{"compound": "(100) Ba₅Sb₄ surface", "space_group": "Cmce", "system": "top layer Sb, then 2 Ba", "method": "r²SCAN+rVV10", "computed energy gap at the surface [eV]": 0.45}